Computed values

Crystal	Symmetry	System	Method	Result
Y4Au3Li	P4/mmm	+2.4% biaxial strain in the (001) plane	r2SCAN+SOC	electronic density of states near the Fermi level (within about 0.2 eV) 0.594 states/eV per atom; E_strain 10.93 meV/atom; average of the two in-plane principal stresses (tension taken as positive) 3.043 GPa
Al5NbRh4	P4/mmm	same cell size and shape as NbNi4Al5	DFT (r2SCAN)	electronic density of states near the Fermi level (within about 0.2 eV) 0.261 states/eV per atom
Cu4Sc3Si2	P-62m	same cell size and shape as Sc3Zn4Si2	DFT (LDA)	electronic density of states near the Fermi level (within about 0.2 eV) 0.607 states/eV per atom
C4MoTa4	I4/m	-	DFT (LDA)	electronic density of states near the Fermi level (within about 0.2 eV) 0.251 states/eV per atom
AuCu4Rh	F-43m	-	DFT-PBEsol	electronic density of states near the Fermi level (within about 0.2 eV) 0.419 states/eV per atom; arithmetic mean of the Voigt and Reuss shear moduli 65.36 GPa; Young's modulus (Voigt–Reuss–Hill average) 175.6 GPa; C11 252.7 GPa; C12 153.3 GPa; C44 78.48 GPa
CuAu2In	P4/mmm	on the lattice of PdAu2In	DFT (r2SCAN)	electronic density of states near the Fermi level (within about 0.2 eV) 0.293 states/eV per atom; average band velocity magnitude at E_F 12.17 10⁵ m/s
Ag4LaZn2	I4/mmm	same cell size and shape as LaAg4Al2	WC	electronic density of states near the Fermi level (within about 0.2 eV) 0.490 states/eV per atom
Al2Ga2NSb3	Cm	-	DFT (r2SCAN)	electronic density of states near the Fermi level (within about 0.2 eV) 0.111 states/eV per atom
Al5N4As	I-4m2	-	r2SCAN-L	electronic density of states near the Fermi level (within about 0.2 eV) 0.108 states/eV per atom
Mg2PdY3	P4/mmm	-	DFT-PBEsol	electronic density of states near the Fermi level (within about 0.2 eV) 0.834 states/eV per atom; arithmetic mean of the Voigt and Reuss shear moduli 24.65 GPa; Young's modulus (Voigt–Reuss–Hill average) 64.31 GPa; C11 90.05 GPa; C12 47.41 GPa; C13 44.44 GPa
Al2Sr	P4/nmm	-	r2SCAN+D3(BJ)	electronic density of states near the Fermi level (within about 0.2 eV) 0.190 states/eV per atom
ordered Sn0.875Ge0.125	I-42m	-	DFT (r2SCAN)	electronic density of states near the Fermi level (within about 0.2 eV) 0.482 states/eV per atom
Si4Ta3Ti3	Amm2	-	optB86b-vdW	electronic density of states near the Fermi level (within about 0.2 eV) 0.336 states/eV per atom
NiAg2	I4/mmm	-	HSEsol	electronic density of states near the Fermi level (within about 0.2 eV) 0.394 states/eV per atom; average band velocity magnitude at E_F 7.131 10⁵ m/s
NiPt3Ta6	Amm2	+1.5% biaxial strain parallel to (100)	hybrid DFT (HSE06)	electronic density of states near the Fermi level (within about 0.2 eV) 0.607 states/eV per atom; E_strain 9.345 meV/atom; average of the two in-plane principal stresses (tension taken as positive) 5.769 GPa
Ca2CuN2Pd	Pmmm	-	WC	electronic density of states near the Fermi level (within about 0.2 eV) 0.338 states/eV per atom